DFT results

formula & symmetry & theory & maximum phonon energy [meV] \\
\hline
MnP-type NiSi & Pnma & r²SCAN & 51 \\